First-principles data

Within r2SCAN, an O atom (bonded to 2 Ga and 1 Zn; 3.57 Å from the defect) at an O vacancy (charge 0; the missing O was bonded to 1 In, 1 Ga and 1 Zn; nearest metals Ga at 1.5 Å, Zn at 1.8 Å, In at 1.8 Å, In at 3.4 Å and Zn at 3.4 Å) in a-InGaZnO4 (cooling rate 3 K/ps) (remark: such values missed their lab check; a learned potential made the glass) is found to have an electric quadrupole coupling constant C_Q of the O-17 nucleus of 4.49 MHz and an electric field gradient asymmetry parameter of 0.26.

Within LAK on r2SCAN geometries, an O atom (bonded to 1 Ga and 3 Zn; 3.28 Å from the defect) at interstitial H (charge -1; as a hydroxyl; nearest metals Ga at 2.3 Å, Zn at 2.4 Å, Zn at 2.7 Å, Zn at 2.8 Å and In at 3.0 Å) in amorphous 1:3:6 indium-gallium-zinc oxide (remark: such values missed their lab check; a learned potential made the glass; metals trap two of the electrons, and in HSE06 such forms are almost never as stable as charge +1) is found to have an electric quadrupole coupling constant C_Q of the O-17 nucleus of -1.42 MHz.

An O atom (bonded to 1 In and 3 Zn; 2.78 Å from the defect) at interstitial H (charge -1; as H on metal; nearest metals Zn at 1.7 Å, Zn at 1.7 Å, Zn at 2.7 Å, In at 2.9 Å and Zn at 3.0 Å) in amorphous 1:1:2 indium-gallium-zinc oxide was studied in LAK on r2SCAN geometries (remark: such values missed their lab check; a learned potential made the glass; usually not the lowest form at this charge), where its electric quadrupole coupling constant C_Q of the O-17 nucleus equals -2.83 MHz.

An O atom (bonded to 3 In and 1 Ga; 2.94 Å from the defect) at interstitial H (charge -1; as a hydroxyl; nearest metals In at 2.6 Å, In at 2.8 Å, In at 2.9 Å, Ga at 3.0 Å and In at 3.1 Å) in amorphous 2:2:1 indium-gallium-zinc oxide was studied in r2SCAN (remark: such values missed their lab check; a learned potential made the glass; the structure isn't a minimum in HSE06; metals trap two of the electrons, and in HSE06 such forms are almost never as stable as charge +1; includes a lasting rearrangement of the glass), where its electric quadrupole coupling constant C_Q of the O-17 nucleus equals 1.54 MHz and its electric field gradient asymmetry parameter equals 0.67.

Within LAK on r2SCAN geometries, an O atom (neighbours In at 2.02 Å (which has 4 O), In at 2.06 Å (6 O), In at 2.10 Å (5 O); 2.45 Å from the defect) at an O vacancy holding one H (charge +1; as H on metal; the missing O was bonded to 4 In; nearest metals In at 2.0 Å, In at 2.5 Å, In at 2.6 Å, In at 3.0 Å and In at 3.7 Å) in amorphous In2O3 (remark: such values missed their lab check; a learned potential made the glass) is found to have an electric quadrupole coupling constant C_Q of the O-17 nucleus of 4.53 MHz and an electric field gradient asymmetry parameter of 0.36.

Within HSE06 on r2SCAN geometries, an O atom (bonded to 2 Ga and 1 Zn at 1.85 to 1.95 Å) in amorphous 1:2:1 indium-gallium-zinc oxide (melt-quench model no. 3, without defects) (remark: such values missed their lab check; a learned potential made the glass) is found to have an electric quadrupole coupling constant C_Q of the O-17 nucleus of 5.24 MHz.

Within LAK on r2SCAN geometries, an O atom (bonded to 3 In; 2.96 Å from the defect) at an O vacancy holding two H (charge 0; as two H on metals; the missing O was bonded to 3 In and 1 Zn; nearest metals In at 2.1 Å, In at 2.1 Å, In at 2.1 Å, In at 3.3 Å and In at 3.8 Å) in amorphous 4:1:1 indium-gallium-zinc oxide (remark: such values missed their lab check; a learned potential made the glass; includes a lasting rearrangement of the glass) is found to have an electric quadrupole coupling constant C_Q of the O-17 nucleus of 3.98 MHz.

An O atom (bonded to 3 Ga at 1.82 to 1.92 Å) (the lower in coupling of 2 such) in amorphous-phase Ga2O3 (melt-quench model no. 2, without defects) was studied in r2SCAN with semicore states (remark: such values missed their lab check; a learned potential made the glass), where its electric quadrupole coupling constant C_Q of the O-17 nucleus equals 4.97 MHz.

Within HSE06 on r2SCAN geometries, an O atom (bonded to 4 In; 3.68 Å from the defect) at interstitial H (charge -1; as a hydroxyl; nearest metals In at 2.7 Å, In at 2.7 Å, In at 2.9 Å, In at 3.0 Å and Ga at 3.0 Å) in amorphous 3:1:1 indium-gallium-zinc oxide (remark: such values missed their lab check; a learned potential made the glass; metals trap two of the electrons, and in HSE06 such forms are almost never as stable as charge +1) is found to have an electric quadrupole coupling constant C_Q of the O-17 nucleus of 2.52 MHz.

Within r2SCAN, an O atom (bonded to 1 In, 1 Ga and 1 Zn at 1.87 to 2.18 Å) in amorphous In-Ga-Zn oxide (In:Ga:Zn = 5:1:3) (defect-free, quenched sample 2) (remark: such values missed their lab check; a learned potential made the glass) is found to have an electric quadrupole coupling constant C_Q of the O-17 nucleus of 3.66 MHz and an electric field gradient asymmetry parameter of 0.88.

An O atom (bonded to 4 In; 3.76 Å from the defect) at an O vacancy holding one H (charge +1; as H on metal; the missing O was bonded to 1 In and 2 Zn; nearest metals In at 1.8 Å, Zn at 2.1 Å, Zn at 2.7 Å, In at 3.6 Å and In at 3.6 Å) in a-In-Zn-O (cation ratio In:Zn = 5:1) was studied in r2SCAN (remark: such values missed their lab check; a learned potential made the glass), where its electric quadrupole coupling constant C_Q of the O-17 nucleus equals -2.08 MHz and its electric field gradient asymmetry parameter equals 0.29.

An O atom (bonded to 2 In and 2 Zn; 2.63 Å from the defect) at interstitial H (charge -1; as H on metal; nearest metals Zn at 1.9 Å, In at 2.0 Å, In at 2.2 Å, Zn at 3.2 Å and Ga at 3.3 Å) in amorphous 5:1:6 indium-gallium-zinc oxide was studied in HSE06 on r2SCAN geometries (remark: such values missed their lab check; a learned potential made the glass; usually not the lowest form at this charge), where its electric quadrupole coupling constant C_Q of the O-17 nucleus equals -3.87 MHz.

Within HSE06 on r2SCAN geometries, an O atom (bonded to 1 In and 3 Ga; 2.81 Å from the defect) at an O vacancy holding one H (charge +1; as H on metal; the missing O was bonded to 1 In and 3 Ga; nearest metals Ga at 2.1 Å, Ga at 2.1 Å, In at 2.2 Å, Ga at 2.4 Å and Ga at 3.2 Å) in a-In-Ga-O (cation ratio In:Ga = 1:2) (remark: such values missed their lab check; a learned potential made the glass) is found to have an electric quadrupole coupling constant C_Q of the O-17 nucleus of 4.50 MHz.

Within LAK on r2SCAN geometries, an O atom (bonded to 1 In and 2 Ga; 2.67 Å from the defect) at an O vacancy holding one H (charge +1; as H on metal; the missing O was bonded to 1 In and 3 Ga; nearest metals Ga at 1.6 Å, Ga at 2.3 Å, In at 2.4 Å, Ga at 2.5 Å and Ga at 3.1 Å) in amorphous In-Ga-Zn oxide (In:Ga:Zn = 1:3:2) (remark: such values missed their lab check; a learned potential made the glass) is found to have an electric quadrupole coupling constant C_Q of the O-17 nucleus of 4.77 MHz.

Within LAK on r2SCAN geometries, an O atom (bonded to 4 Zn; 3.21 Å from the defect) at an O vacancy holding one H (charge +1; as H on metal; the missing O was bonded to 2 In and 2 Zn; nearest metals In at 2.1 Å, Zn at 2.2 Å, In at 2.5 Å, Zn at 2.7 Å and Zn at 2.7 Å) in a-In-Zn-O (cation ratio In:Zn = 1:3) (remark: such values missed their lab check; a learned potential made the glass) is found to have an electric quadrupole coupling constant C_Q of the O-17 nucleus of 4.30 MHz.

An O atom (bonded to 1 In, 1 Ga and 1 Zn; 3.78 Å from the defect) at an O vacancy holding one H (charge -1; as H on metal; the missing O was bonded to 2 In, 1 Ga and 1 Zn; nearest metals In at 2.1 Å, Zn at 2.1 Å, Ga at 2.1 Å, In at 2.2 Å and Zn at 3.3 Å) in amorphous 2:1:3 indium-gallium-zinc oxide was studied in r2SCAN (remark: such values missed their lab check; a learned potential made the glass; metals trap two of the electrons, and in HSE06 such forms are almost never as stable as charge +1; includes a lasting rearrangement of the glass), where its electric quadrupole coupling constant C_Q of the O-17 nucleus equals 5.11 MHz and its electric field gradient asymmetry parameter equals 0.70.